Simulation summary

| Crystal | System | Functional | Remark | Result |
|---|---|---|---|---|
| InN:O (P6₃mc) with [O] = 4.5×10²⁰ cm⁻³ (1.39% of N sites) | regularly spaced neutral dopants, constrained to the pristine r2SCAN cell, no SO coupling | TASK on r2SCAN geometries | the same calculation in HSE06 missed its lab check | Fermi energy measured from the top of the valence band 1.720 eV; blue shift of the absorption edge 1.242 eV; m*$_e$,opt 0.309 mₑ; Drude plasma frequency 1.41 eV |
| InN:S (P6₃mc) with [S] = 4.5×10²⁰ cm⁻³ (1.39% of N sites) | regularly spaced neutral dopants, constrained to the pristine r2SCAN cell, no SO coupling | r2SCAN | the same calculation in HSE06 missed its lab check | Fermi energy measured from the top of the valence band 1.331 eV; blue shift of the absorption edge 1.367 eV; m*$_e$,opt 0.334 mₑ; Drude plasma frequency 1.36 eV |
| InAlP2 (P-4m2) with Si on 12.5% of the Al sites (1.4×10²¹ cm⁻³) | ordered alloy, periodic array of neutral dopants, at the undoped r2SCAN lattice, no spin-orbit coupling | r2SCAN | the same calculation in HSE06 missed its lab check; the Fermi level is uncertain; the sampled k-points may miss some valleys | Fermi energy measured from the top of the valence band 2.192 eV |
| CdTe (F-43m) with Cl on 3.12% of the Te sites (4.5×10²⁰ cm⁻³) | periodic array of neutral dopants, at the undoped r2SCAN+rVV10 lattice, no spin-orbit coupling | TASK on r2SCAN geometries | the same calculation in HSE06 missed its lab check; the Fermi level is uncertain; the sampled k-points may miss some valleys | Fermi energy measured from the top of the valence band 2.734 eV; blue shift of the absorption edge 0.861 eV |
| BAs (F-43m) with Ge on 3.12% of the B sites (1.1×10²¹ cm⁻³) | periodic array of neutral dopants, at the undoped r2SCAN lattice, no spin-orbit coupling | HSE06 on r2SCAN geometries | this method missed its lab check | Fermi energy measured from the top of the valence band 2.004 eV; m*$_e$,opt 0.361 mₑ; Drude plasma frequency 2.09 eV |
| wurtzite CdS (P63mc) with Cl on 1.39% of the S sites (2.8×10²⁰ cm⁻³) | periodic array of neutral dopants, at the undoped r2SCAN+rVV10 lattice, no spin-orbit coupling | LAK on r2SCAN geometries | the same calculation in HSE06 missed its lab check | Fermi energy measured from the top of the valence band 2.602 eV; blue shift of the absorption edge 0.689 eV; m*$_e$,opt 0.320 mₑ; Drude plasma frequency 1.09 eV |
| ZnO:Mo (P6₃mc) with [Mo] = 5.9×10²⁰ cm⁻³ (1.39% of Zn sites) | ordered doping, neutral 3m-symmetry centers, lattice parameters constrained to undoped r2SCAN values, excluding spin-orbit coupling | r2SCAN | the same calculation in HSE06 missed its lab check; the Fermi level is uncertain | Fermi energy measured from the top of the valence band 2.414 eV; blue shift of the absorption edge 1.317 eV |